Computed values

When S dopant on the C sublattice at the Si-core Lomer dislocation (pure edge) in SiC (space group F-43m) (Burgers vector 1/2⟨110⟩, line along ⟨110⟩, glide plane (001), core structure: 5/7 ring, one defect per 12.3 Å of line) is calculated with HSE06 on r²SCAN geometries (remark: the same calculation in r2SCAN missed its lab check in Si; may be much too strong, as the cell's other dislocations add to the shear; the crystal between the cell's cores is strongly sheared), the defect–dislocation binding energy for q = +2, positive for attraction is 2.81 eV.